Computed values

DFT (PBEsol) run on TiTaV2Ge2 (titanium tantalum vanadium germanide) (space group P4mm, no. 99) (remark: without LO-TO splitting) finished: highest-frequency Γ mode without LO–TO splitting = 329 cm^-1
DFT (r2SCAN) run on Tl2SiSe3 (space group P-1), -0.8% biaxial strain in the (001) plane (remark: without LO-TO splitting) finished: highest-frequency Γ mode without LO–TO splitting = 456 cm^-1
hybrid DFT (HSE06) run on Y2CuIn (space group Fm-3m) (remark: without LO-TO splitting) finished: highest-frequency Γ mode without LO–TO splitting = 152 cm^-1
SevenNet-l3i5+D3(BJ) (machine-learned potential) run on chalcopyrite MgSiAs2 (space group I-42d), -3% biaxial strain in the (001) plane (remark: without LO-TO splitting) finished: highest-frequency Γ mode without LO–TO splitting = 383 cm^-1
WC run on ordered Mg0.25Hg0.75Te (space group P-4m2, no. 115) (remark: without LO-TO splitting) finished: highest-frequency Γ mode without LO–TO splitting = 274 cm^-1
HSE06+D3 run on AlSBr (space group C2/m, no. 12) (remark: without LO-TO splitting) finished: highest-frequency Γ mode without LO–TO splitting = 514 cm^-1
DFT (r2SCAN) run on PdCu4As (space group F-43m) (remark: without LO-TO splitting) finished: highest-frequency Γ mode without LO–TO splitting = 353 cm^-1
DFT (PBEsol) run on CsBrF2 (space group R-3m, no. 166) (remark: without LO-TO splitting) finished: highest-frequency Γ mode without LO–TO splitting = 449 cm^-1
PET-OMat-S (machine-learned potential) run on Ti5VNiPd intermetallic (space group Pmm2, no. 25) (remark: without LO-TO splitting) finished: highest-frequency Γ mode without LO–TO splitting = 306 cm^-1
PBE0 run on molybdenum trifluoride (MoF3) (space group R-3c, no. 167) (remark: not the ground state; without LO-TO splitting) finished: highest-frequency Γ mode without LO–TO splitting = 627 cm^-1
DFT (PBEsol) run on ZrRhAl2 intermetallic (space group Cmcm, no. 63) (remark: without LO-TO splitting) finished: highest-frequency Γ mode without LO–TO splitting = 386 cm^-1
rVV10 run on SnZr3SSe7 (space group P3m1, no. 156) (remark: without LO-TO splitting) finished: highest-frequency Γ mode without LO–TO splitting = 292 cm^-1